Calculated properties

| Formula | Space group | Method | Result |
|---|---|---|---|
| IrPd2In3 | Cmmm, no. 65 | r²SCAN | absorptive part of the interband relative permittivity at 0.5 eV 101; absorptive part of the interband relative permittivity at 0.75 eV 32; absorptive part of the interband relative permittivity at 1 eV 15; absorptive part of the interband relative permittivity at 1.25 eV 9.4; absorptive part of the interband relative permittivity at 1.5 eV 7.1; absorptive part of the interband relative permittivity at 2 eV 7.5 |
| Zn4Al3 | P-1 | r²SCAN | absorptive part of the interband relative permittivity at 0.5 eV 88; absorptive part of the interband relative permittivity at 0.75 eV 30; absorptive part of the interband relative permittivity at 1 eV 12; absorptive part of the interband relative permittivity at 1.25 eV 7.0; absorptive part of the interband relative permittivity at 1.5 eV 5.6; absorptive part of the interband relative permittivity at 2 eV 20 |
| Hf8AgZn3 | P4/mmm | r²SCAN | absorptive part of the interband relative permittivity at 3 eV 19; absorptive part of the interband relative permittivity at 5 eV 7.9 |
| BaPd3In2 | Cmcm | r²SCAN | absorptive part of the interband relative permittivity at 0.5 eV 61; absorptive part of the interband relative permittivity at 0.75 eV 42; absorptive part of the interband relative permittivity at 1 eV 32; absorptive part of the interband relative permittivity at 1.25 eV 32; absorptive part of the interband relative permittivity at 1.5 eV 26; absorptive part of the interband relative permittivity at 2 eV 13 |
| YMo2Fe2 | I4/mmm, no. 139 | r²SCAN | absorptive part of the interband relative permittivity at 0.5 eV 53; absorptive part of the interband relative permittivity at 0.75 eV 43; absorptive part of the interband relative permittivity at 1 eV 30; absorptive part of the interband relative permittivity at 1.25 eV 32; absorptive part of the interband relative permittivity at 1.5 eV 27; absorptive part of the interband relative permittivity at 2 eV 28 |
| ordered LaSb0.5As0.25P0.25 | P2/m, no. 10 | r2SCAN+rVV10 | absorptive part of the interband relative permittivity at 0.5 eV 8.3; absorptive part of the interband relative permittivity at 0.75 eV 12; absorptive part of the interband relative permittivity at 1 eV 11; absorptive part of the interband relative permittivity at 1.25 eV 10; absorptive part of the interband relative permittivity at 1.5 eV 10; absorptive part of the interband relative permittivity at 2 eV 7.9 |
| Y2Pd4In3 | Cmce | r²SCAN | absorptive part of the interband relative permittivity at 3 eV 8.6; absorptive part of the interband relative permittivity at 5 eV 6.5 |
| BaSn2P2 | R-3m, no. 166 | r2SCAN+rVV10 | absorptive part of the interband relative permittivity at 0.5 eV 1.5; absorptive part of the interband relative permittivity at 0.75 eV 3.1; absorptive part of the interband relative permittivity at 1 eV 5.6; absorptive part of the interband relative permittivity at 1.25 eV 9.4; absorptive part of the interband relative permittivity at 1.5 eV 14; absorptive part of the interband relative permittivity at 2 eV 15 |
| BaNi5Ga3 | Cmcm, no. 63 | r²SCAN | absorptive part of the interband relative permittivity at 0.5 eV 97; absorptive part of the interband relative permittivity at 0.75 eV 60; absorptive part of the interband relative permittivity at 1 eV 41; absorptive part of the interband relative permittivity at 1.25 eV 32; absorptive part of the interband relative permittivity at 1.5 eV 27; absorptive part of the interband relative permittivity at 2 eV 17 |
| Sc2AgGa | Fm-3m, no. 225 | r²SCAN | absorptive part of the interband relative permittivity at 0.5 eV 69; absorptive part of the interband relative permittivity at 0.75 eV 28; absorptive part of the interband relative permittivity at 1 eV 19; absorptive part of the interband relative permittivity at 1.25 eV 17; absorptive part of the interband relative permittivity at 1.5 eV 19; absorptive part of the interband relative permittivity at 2 eV 16 |
| CaLaY2 | R-3m | r²SCAN | absorptive part of the interband relative permittivity at 3 eV 6.3; absorptive part of the interband relative permittivity at 5 eV 2.8 |
| Cu5ZnP | P4/mmm, no. 123 | r²SCAN | absorptive part of the interband relative permittivity at 3 eV 9.7; absorptive part of the interband relative permittivity at 5 eV 6.5 |
| Mg3ZrRh3 | Cmmm, no. 65 | r²SCAN | absorptive part of the interband relative permittivity at 3 eV 13; absorptive part of the interband relative permittivity at 5 eV 7.3 |
| Rh3SnB | R-3m, no. 166 | r²SCAN | absorptive part of the interband relative permittivity at 0.5 eV 46; absorptive part of the interband relative permittivity at 0.75 eV 46; absorptive part of the interband relative permittivity at 1 eV 34; absorptive part of the interband relative permittivity at 1.25 eV 28; absorptive part of the interband relative permittivity at 1.5 eV 35; absorptive part of the interband relative permittivity at 2 eV 32 |
| TiTe (titanium monotelluride) | I4_1md, no. 109 | r²SCAN | absorptive part of the interband relative permittivity at 3 eV 13; absorptive part of the interband relative permittivity at 5 eV 10 |
| CeRh2As2 | P4/nmm, no. 129 | r²SCAN | absorptive part of the interband relative permittivity at 3 eV 13; absorptive part of the interband relative permittivity at 5 eV 8.4 |
| Ba4PdCu3 | Pmm2, no. 25 | r²SCAN | absorptive part of the interband relative permittivity at 3 eV 8.3; absorptive part of the interband relative permittivity at 5 eV 2.8 |
| Pd5ZnSi | P4/mmm, no. 123 | r²SCAN | absorptive part of the interband relative permittivity at 3 eV 11; absorptive part of the interband relative permittivity at 5 eV 4.8 |
| Ti4Ni2As3 | Amm2, no. 38 | r²SCAN | absorptive part of the interband relative permittivity at 3 eV 13; absorptive part of the interband relative permittivity at 5 eV 10 |
| HfVCAs | P-3m1, no. 164 | r²SCAN | absorptive part of the interband relative permittivity at 0.5 eV 51; absorptive part of the interband relative permittivity at 0.75 eV 54; absorptive part of the interband relative permittivity at 1 eV 41; absorptive part of the interband relative permittivity at 1.25 eV 32; absorptive part of the interband relative permittivity at 1.5 eV 28; absorptive part of the interband relative permittivity at 2 eV 19 |
| SrCa2Pt7B2 | R-3m, no. 166 | r²SCAN | absorptive part of the interband relative permittivity at 3 eV 9.6; absorptive part of the interband relative permittivity at 5 eV 5.9 |
| WMo2 | I4/mmm, no. 139 | r²SCAN | absorptive part of the interband relative permittivity at 3 eV 25; absorptive part of the interband relative permittivity at 5 eV 27 |
| Ca2Pt2In3Ge | Cm | r²SCAN | absorptive part of the interband relative permittivity at 3 eV 12; absorptive part of the interband relative permittivity at 5 eV 6.2 |
| MgSi | Cmcm | r²SCAN | absorptive part of the interband relative permittivity at 0.5 eV 22; absorptive part of the interband relative permittivity at 0.75 eV 19; absorptive part of the interband relative permittivity at 1 eV 13; absorptive part of the interband relative permittivity at 1.25 eV 11; absorptive part of the interband relative permittivity at 1.5 eV 11; absorptive part of the interband relative permittivity at 2 eV 9.9 |